Computed values

hexagonal MnCoGe in P63/mmc, Pd substituting for Co, 1 in 12 by PBEsol -> density of states within about 0.4 eV of the Fermi energy 0.773 states/eV per atom, spin polarisation of the electronic states near the Fermi level -12.20 %, total spin magnetic moment of the cell 34.71 μ_B, maximum site-projected spin moment 2.686 μ_B
tetragonal Ru₂NiB₂ in P4/mbm, No. 127, substitutional Al on the Ni site, 1 out of 8 by HSE06 -> density of states within about 0.4 eV of the Fermi energy 0.405 states/eV per atom
orthorhombic Au₂Ag in Pnma, No. 62, (100)-oriented surface, film thickness 8.7 Å by PBEsol -> specific surface energy 1.3 J/m^2
tetragonal Ir₃Co₅ in I4/mmm, No. 139, substitutional Al on the Co site (next to 8 Co and 4 Ir), 1 out of 20 by r2SCAN -> density of states within about 0.4 eV of the Fermi energy 1.005 states/eV per atom, spin polarisation of the electronic states near the Fermi level -37.88 %, total spin magnetic moment of the cell 46.35 μ_B, maximum site-projected spin moment 2.127 μ_B
infinite-layer SrCuO₂ in P4/mmm, No. 123, substitutional Fe on the Cu site, 1 out of 8 by PBEsol -> spin polarisation of the electronic states near the Fermi level -6.84 %, total spin magnetic moment of the cell 3.466 μ_B, maximum site-projected spin moment 2.547 μ_B
rhombohedral MgPtO₃ in R3c, No. 161 by r2SCAN -> volume 11 Å^3/atom
cubic ZrTiMoCu in F4̄3m, No. 216, substitutional Mn on the Ti site, 1 out of 8 by vdW-DF2 -> density of states within about 0.4 eV of the Fermi energy 0.860 states/eV per atom, spin polarisation of the electronic states near the Fermi level 3.16 %, total spin magnetic moment of the cell 3.881 μ_B, maximum site-projected spin moment 3.017 μ_B
orthorhombic lanthanum tantalate, substitutional Rh on the Ta site, 1 out of 4 by HSE06 (remark: doubtful) -> calculated largest energy gap near the Fermi level 1.788 eV
trigonal W₂SSe₂Te in P3m1, No. 156, substitutional Br on the Se site (site 2 of 2), 1 out of 8 by MACE-MPA-0+D3(BJ) (machine-learned potential) -> energy of substitution 0.5 eV
Cs2AgFeCl6 in Fm-3m by AM05 (remark: not the ground state; doubtful: the smearing may have much effect on the result) -> total magnetic moment per atom 0.5 μB per atom
hexagonal BaPtO₃ (barium platinate) in P6₃mc, No. 186 by LDA -> calculated band gap E_g 1.9 eV
HfTaNb in I4mm, (100) surface, 5.0 Å film by r²SCAN+SOC -> WF 3.5 eV
Nb2Mo3Se10 in Cm, sheet, 1 layer by HSEsol (remark: doubtful: this k-mesh is coarse for a metal) -> E_vac − E_CBM 5.4 eV
monoclinic RuNi₄Al₅ in C2/m, No. 12 by PBEsol -> volume 12 Å^3/atom
monoclinic La₂I₅ in P2₁/m, No. 11, (110)-oriented surface, film thickness 7.7 Å by SOGGA (remark: doubtful: it includes the strain energy of another functional's geometry) -> specific surface energy 0.2 J/m^2
monoclinic Cd₃Zn₂Te₅ in Cm, No. 8, (010)-oriented surface, film thickness 6.7 Å by PBEsol -> specific surface energy 0.3 J/m^2
orthorhombic FeAl (iron monoaluminide) in Imma, No. 74, (001)-oriented surface, film thickness 16.3 Å by HSE06 (remark: doubtful: the cells may be in different spin or electronic states, so their differences needn't come from the stated change) -> WF 4.4 eV
orthorhombic Ca₂MgO₃ in Immm, No. 71 by r2SCAN -> calculated largest energy gap near the Fermi level 4.759 eV, calculated gap between the highest occupied and lowest unoccupied levels 4.759 eV
monoclinic CdZnS₂ in Cm, No. 8 by Stillinger-Weber (force field) -> volume 22 Å^3/atom
zinc aluminate spinel, substitutional Ru on the Zn site, 1 out of 4 by SevenNet-l3i5 (machine-learned potential) -> energy of substitution 5.2 eV
Rh2PdSb in I4/mmm, neutral Pd vacancy, 32-atom cell, from the pure elements by HSE06 (remark: doubtful: it includes the strain energy of another functional's geometry) -> formation enthalpy 0.4 eV
Pb3SnSSe3 in Pmm2, Cl substituting for Se (site 2 of 3), 1 in 12 by r2SCAN (remark: doubtful: the cells may differ in a second way, such as a distortion that only some of them made, so their differences needn't come from the stated change) -> energy of substitution -0.4 eV
Ag3PSe4 in Pmn21 by r²SCAN+rVV10 -> calculated largest energy gap near the Fermi level 0.809 eV, calculated gap between the highest occupied and lowest unoccupied levels 0.809 eV
InAl4As3Sb2 in Cm by r2SCAN -> ΔE_f -0.4 eV atom⁻¹
tetragonal Sc₂CoSi₂ in P4/mbm, No. 127 by r2SCAN -> volume 16 Å^3/atom
Ge5S2Se2Te in R3m, (11-20) surface, 7.8 Å film by LDA -> E_vac − E_CBM 4.2 eV
monoclinic Zr₃Ti₂S₁₀ in C2/m, No. 12, two-dimensional structure, 1-layer slab by rVV10 -> m_e* 0.75 m_0
monoclinic Ti₄Nb₃N₇ in C2/m, No. 12, neutral interstitial C, 42-site supercell by r2SCAN -> density of states within about 0.4 eV of the Fermi energy 0.355 states/eV per atom
tetragonal LaScGa₂ in P4/mmm, No. 123, neutral La antisite on the Ga site, 32-site supercell by r2SCAN -> mean outward displacement of first-shell atoms from the defect site 0.026 Å, maximum host-atom displacement Δr_max 0.178 Å
trigonal KScSe₂ in P3̄m1, No. 164, (101̄0)-oriented surface, film thickness 13.6 Å by HSE06 -> valence band maximum below the vacuum level 5.5 eV
hexagonal Fe₃Sn in P6₃/mmc, No. 194, (101̄0)-oriented surface, film thickness 9.3 Å by r2SCAN -> density of states within about 0.2 eV of the Fermi energy 0.563 states/eV per atom, spin polarisation of the electronic states near the Fermi level -32.08 %, maximum site-projected spin moment 2.782 μ_B
MgSc4AgZn2 in R-3m, (11-20) surface, 7.2 Å film by PBEsol -> density of states within about 0.2 eV of the Fermi energy 1.218 states/eV per atom